Simulation summary

Task: estimate the AM05 result for triclinic Ge2SnSiO8 (space group P-1) (remark: doubtful: it includes the strain energy of another functional's geometry).
Answer: energy of mixing from GeSiO4 and GeSnO4 in the P21/c structure 36.71 meV/atom

Q: What does GGA-PBEsol give for rhombohedral zirconium tin nitride (Zr3Sn3N8) (space group R-3m)?
A: The density is 6.571 g/cm³, the mean distance to the nearest neighbour is 2.121 Å, the lattice constant a is 6.443 Å, the lattice constant c is 15.64 Å and the mean distance from Zr to its 6 nearest neighbours is 2.197 Å.

Q: What does GGA-PBE give for a (010) slab of orthorhombic ordered WGe0.5Si1.5 (space group Amm2) (film 9.1 angstroms in thickness) (remark: doubtful: it includes the strain energy of another functional's geometry)?
A: The surface energy is 2.06 J/m2.

Q: What does SCAN give for an isolated sheet of monoclinic ordered In0.75Ga0.25S (space group Cm) (1-layer) (remark: doubtful)?
A: The electron affinity is 4.52 eV.

Q: What does r²SCAN give for a (100) slab of orthorhombic ordered W0.25Mo0.75C (space group Imm2) (film 4.3 angstroms in thickness)?
A: The density of states within about 0.2 eV of the Fermi level is 0.612 states/eV per atom.

Task: estimate the MACE-MPA-0 (machine-learned potential) result for TaWGe2Si2 (space group C2/m).
Answer: energy of formation -0.19 eV/atom

Task: estimate the GGA-PBE result for lead substituting for gallium (site 1 of 3) in monoclinic Ga3Al2As4Sb (space group Cm) (1 of 9 replaced).
Answer: lattice constant a 7.237 Å, lattice constant b 4.178 Å, lattice constant c 17.11 Å, mean distance from the doped site to its 4 nearest neighbours 2.784 Å and change in volume per atom 2.814 %

Q: What does GGA-PBE give for the (100) surface of PdZnAl4 (space group I422) (9.3 Å film)?
A: The work function is 4.05 eV.

Q: What does optB88-vdW give for indium substituting for silicon (next to 4 Mo, 5 Si and 1 Ta) in orthorhombic tantalum tungsten molybdenum silicide (TaWMo2Si8) (space group Pmmm) (6.25% In substitution)?
A: The density of states within about 0.4 eV of the Fermi level is 0.270 states/eV per atom.

Task: estimate the DFT-LDA result for tantalum substituting for titanium in rhombohedral titanium chromium carbide (TiCrC2) (space group R-3m) (1 of 7 replaced).
Answer: density of states within about 0.4 eV of the Fermi level 0.536 states/eV per atom

Q: What does GGA-PBEsol give for monoclinic ordered In0.5Ga0.5Sb (space group Cm)?
A: The shortest distance between two atoms is 2.813 Å.

Task: estimate the DFT-LDA result for orthorhombic yttrium aluminum nitride (YAl3N4) (space group Cmmm).
Answer: computed band gap 1.66 eV